Simulation summary

Crystal & Space group & Case & Theory & Near-Fermi-level density of states (DOS, window half-width ≈ 0.4 eV) [states/eV per atom] \\
\hline
HfWSi & Pnma, #62 & substitutional zinc impurity at the silicon site (Zn_Si), 1/8 substitution & HSEsol & 0.246 \\